Ga₃TeSeS, ultrathin sheet by HSE06 -> cell length a 3.832 angstrom, unit-cell edge length b 19.80 angstrom, distance between the outermost atomic planes 4.948 angstrom
Zr8C3N2 in C2/m, P substituting for C (site 2 of 2), 1 in 6 by r²SCAN -> energy of substitution 0.7 eV